ordered Li$_{2}$S$_{0.5}$Se$_{0.5}$(11$\bar{2}$0) in No. 166 (thickness t = 8.3 Å) was studied in revTPSS, where its ionization energy equals 5.3 eV.
Measurements on SiO2 (amorphous) find an ionisation energy of 9.4 eV. cristobalite SiO$_{2}$(001) in No. 92 (thickness t = 8.9 Å) was studied in r²SCAN, where its ionization energy equals 8.3 eV.
ordered Ga$_{0.5}$Al$_{0.5}$N(100) in No. 31 (thickness t = 6.3 Å) was studied in HSE06@PBE, where its ionization energy equals 6.7 eV.
Within r²SCAN, In$_{2}$GaAs$_{3}$(11$\bar{2}$0) in No. 156 (thickness t = 10.7 Å) is found to have an ionization energy of 5.1 eV.
Within GGA-PBE, the (110) facet of cubic diamond (C) (film thickness: 3.8 Å, termination: H) is found to have an ionization energy of 3.9 eV.
ordered AlP$_{0.5}$As$_{0.5}$(11$\bar{2}$0) in No. 156 (thickness t = 7.9 Å) was studied in HSE06@PBE, where its ionization energy equals 6.1 eV.
A film with its surfaces parallel to the (10$\bar{1}$0) planes of ZnS (approximately 10 Å thick) was studied in GGA-PBEsol, where its ionization energy equals 6.0 eV.
Within PBE+D3(BJ), a freestanding sheet of ordered In$_{0.5}$Ga$_{0.5}$Se in No. 8 (1L) (remark: doubtful) is found to have an ionization energy of 5.9 eV.
Within GGA-PBEsol, cuprite-type Ag$_{2}$O(111) (thickness t = 10.9 Å) is found to have an ionization energy of 5.0 eV.
A freestanding sheet of 1T-SnSSe (4-layer slab) was studied in PBE0@PBE (remark: doubtful), where its ionization energy equals 6.3 eV.
The (11-20) surface of CdZnSe2 in P3m1 (6.2 Å film) was studied in HSE06@PBE, where its ionization energy equals 6.5 eV.
Within PBE+D3(BJ), MgCd$_{2}$Te$_{3}$(11$\bar{2}$0) in No. 156 (thickness t = 4.6 Å) is found to have an ionization energy of 5.5 eV.
β-SiC(110) (film thickness: 10.8 Å, termination: H) was studied in GGA-PBEsol, where its ionization energy equals 5.1 eV.
The (11-20) surface of RbSrCO3F in P-6m2 (5.3 Å film) was studied in r2SCAN+D3(BJ), where its ionization energy equals 5.4 eV.
A sheet of ZrSe2 was studied in GGA-PBE, where its ionization energy equals 5.6 eV.
NaYS$_{2}$(11$\bar{2}$0) in No. 166 (thickness t = 6.0 Å) was studied in GGA-PBE, where its ionization energy equals 4.6 eV.
A sheet of W3MoS7Te in Cm (2 layers) was studied in DFT-LDA (remark: doubtful), where its ionization energy equals 4.9 eV.
A freestanding sheet of CdI2-type HfSe$_{2}$ (1L) was studied in DFT-LDA, where its ionization energy equals 5.7 eV.
Within PBE+D3(BJ), a sheet of InGaSSe in R3m (4 layers) (remark: doubtful) is found to have an ionization energy of 5.6 eV.
A freestanding sheet of PtS$_{2}$ in No. 164 (1L) was studied in PBE+D3(BJ), where its ionization energy equals 6.4 eV.
Within RPBE, the (001) surface of BaS2 in Cmcm (6.0 Å film) is found to have an ionization energy of 3.8 eV.
Within GGA-PBE, the (11-20) surface of ScAlN2 in P3m1 (5.0 Å film) is found to have an ionization energy of 4.1 eV.
Within GGA-PBEsol, a film with its surfaces parallel to the (010) planes of InI (around 12 angstroms thick, outermost indium swapped out for sodium) is found to have an ionization energy of 4.1 eV.
Within GGA-PBEsol, the (11-20) surface of Ca2Cl3Br in P-6m2 (11.8 Å film) is found to have an ionization energy of 6.3 eV.